Calculations on a neutral Y-on-In antisite defect (next to 6 Rh) in trigonal Y$_{2}$Rh$_{3}$PdIn$_{2}$ (space group P3m1, #156) (32-atom simulation cell) with HISS yield an electronic DOS in a window of about ±0.4 eV centered on the Fermi energy of 0.420 states/eV per atom.

With HSE06, we obtain for the orthorhombic FrGaP(100) surface (space group Immm, #71) (t$_{film}$ = 5.8 Å) (remark: doubtful: it includes the strain energy of another functional's geometry) an E$_{surf}$ of 0.60 J m⁻².

Calculations on a neutral Te-on-S antisite defect in trigonal SnGe$_{2}$STe$_{2}$ (space group P3m1, #156) (24-atom simulation cell, with respect to the elemental phases) with PBEsol yield a formation energy of 0.54 eV.

Calculations on orthorhombic HfTiSi$_{4}$ (space group F222, #22) with PBEsol yield a theoretical bandgap of 0.00 eV.

Calculations on the tetragonal CrRh$_{4}$(110) surface (space group I4/m, #87) (t$_{film}$ = 12.6 Å) with v2-sregTM yield a magnetic moment per atom of 0.28 μ_B/atom.

With r²SCAN+D3(BJ), we obtain for a neutral missing Cu atom (next to 2 P and 2 Si) in tetragonal Ca$_{2}$Cu$_{4}$Si$_{3}$P (space group P4mm, #99) (30-atom simulation cell, with respect to the elemental phases) a formation energy of 1.08 eV.

Calculations on a neutral B interstitial in CaRh6Ge3Sb (space group P-6m2) (33-atom cell) with r²SCAN+D3(BJ)-ATM+SOC yield an electronic DOS in a window of about ±0.4 eV centered on the Fermi energy of 0.372 states/eV per atom.

With HSE06, we obtain for monoclinic CdAg$_{5}$Al$_{10}$ (space group Cm, #8) (dopants far apart) (remark: doubtful: it includes the strain energy of another functional's geometry) an energy of the pair relative to the two isolated defects of -0.178 eV.

With HSEsol, we obtain for the tetragonal Y$_{5}$Bi$_{4}$S(110) surface (space group I4/m, #87) (t$_{film}$ = 20.4 Å) (remark: doubtful: it includes the strain energy of another functional's geometry) an E$_{surf}$ of 0.90 J m⁻².

Calculations on a thin (110)-oriented layer of ThSb (thorium monoantimonide) (~11 Å thick, outermost Th replaced by Gd) with PBEsol+SOC yield a magnetic moment per atom of 1.75 μ_B/atom.

Calculations on the (010) surface of TiCoNi4Al4 (space group Cm) (8.1 Å film) with mBEEF (remark: doubtful: it includes the strain energy of another functional's geometry) yield an E$_{surf}$ of 1.90 J m⁻².

With HSE06, we obtain for monoclinic SnGe$_{2}$Si$_{4}$C$_{3}$ (space group Cm, #8) a theoretical bandgap of 0.00 eV.

Calculations on a neutral missing Hg atom in tetragonal Be$_{2}$CdHgTe$_{4}$ (space group I$\bar{4}$, #82) (40-atom simulation cell) with r2SCAN yield a mean outward displacement of first-shell atoms from the defect site of -0.187 Å and a largest atomic shift in the host crystal of 0.209 Å.

With LDA, we obtain for rhombohedral CsICl$_{6}$ (space group R$\bar{3}$m, #166) an E$_{form}$ of -0.89 eV atom⁻¹.

Calculations on Mn substituting for Os (site 2 of 2) in OsSi2 (space group Cmce) (1 in 8) with PET-OMat-S (machine-learned potential) yield a substitution energy E$_{sub}$ of 0.43 eV.

Calculations on Rh3Sn (space group Fmmm) with PET-MAD-S 1.6 (machine-learned potential) yield an atomic volume of 15.0 A^3/atom.

Calculations on a neutral missing H atom in hexagonal LiF$_{2}$H (space group P6$_{3}$/mmc, #194) (32-atom simulation cell, with respect to the elemental phases) with PBEsol yield a formation energy of 4.16 eV.

With r2SCAN, we obtain for triclinic NaLiMnIBr$_{3}$ (space group P1, #1) an average distance d$_{avg}$ from Br to the 3 nearest atoms of 2.640 Å.

With PBEsol, we obtain for substitutional Zn on the Si site (site 2 of 2) in moganite (silica) (space group C2/c, #15) (1/18 substitution) a substitution energy E$_{sub}$ of 9.37 eV.

With r2SCAN, we obtain for the orthorhombic Ta$_{5}$Ru(010) surface (space group Cmmm, #65) (t$_{film}$ = 20.5 Å) a WF of 4.80 eV.

Calculations on tetragonal AcOBr (actinium oxybromide) (space group P4/nmm, #129) with MACE-MPA-0 (machine-learned potential) yield an E$_{form}$ of -3.18 eV atom⁻¹.

Calculations on substitutional K on the Zr site in orthorhombic calcium zirconate (space group Pnma, #62) (1/8 substitution) with PBEsol yield a net μ$_{spin}$ per cell of 3 μB and a largest local magnetic moment (spin contribution) of 0.518 μB.

With PBEsol, we obtain for substitutional Lu on the Nb site in ferroelectric lithium niobate (1/8 substitution) (remark: doubtful: the cell isn't fully relaxed) a net μ$_{spin}$ per cell of 2 μB and a largest local magnetic moment (spin contribution) of 0.439 μB.

Calculations on substitutional P on the Ti site in Ruddlesden–Popper Sr$_{3}$Ti$_{2}$O$_{7}$ (space group I4/mmm, #139) (1/8 substitution) with PBEsol+U (remark: doubtful: the moment doesn't fit the electron count, so bands are partly filled on this k-mesh) yield a net μ$_{spin}$ per cell of 0.778 μB and a largest local magnetic moment (spin contribution) of 0.193 μB.

Calculations on the (001) surface of NaAsS2 (space group C2/c) (5.5 Å film) with rev-vdW-DF2 yield a VBM depth below vacuum of 5.41 eV.

Calculations on the trigonal Cd$_{3}$HgTe$_{4}$(11$\bar{2}$0) surface (space group P3m1, #156) (t$_{film}$ = 9.2 Å) with r2SCAN yield a theoretical bandgap of 1.72 eV. Experimentally, Cd0.75Hg0.25Te (alloy, F-43m) has an optical gap of 1.03 eV (film, electrodeposited, annealed at 300 C, optical absorption).

Calculations on orthorhombic Sr$_{15}$CaSb$_{4}$As$_{4}$ (space group Imm2, #44) with HSE06 yield an electronic DOS in a window of about ±0.4 eV centered on the Fermi energy of 0.416 states/eV per atom.

With r2SCAN, we obtain for the orthorhombic MnCo$_{3}$Ga$_{2}$(010) surface (space group Cmmm, #65) (t$_{film}$ = 17.8 Å) a magnetic moment per atom of 0.99 μ_B/atom.

With r2SCAN, we obtain for a neutral missing Ta atom in orthorhombic TaW$_{3}$Mo$_{4}$ (space group Pmmm, #47) (32-atom simulation cell) an electronic DOS in a window of about ±0.4 eV centered on the Fermi energy of 0.546 states/eV per atom.

Calculations on the (100) surface of CePdAl3 (space group I4mm) (6.4 Å film) with MS-PBEl yield an electronic DOS in a window of about ±0.2 eV centered on the Fermi energy of 1.739 states/eV per atom.

With sX-LDA, we obtain for the monoclinic HgIn$_{2}$PbCl$_{4}$(010) surface (space group C2/m, #12) (t$_{film}$ = 10.8 Å) a theoretical bandgap of 2.01 eV.

Calculations on the orthorhombic HfZrCuSi$_{4}$(001) surface (space group Cmcm, #63) (t$_{film}$ = 3.7 Å) with HSE06 (remark: doubtful: it includes the strain energy of another functional's geometry) yield an E$_{surf}$ of 1.64 J m⁻².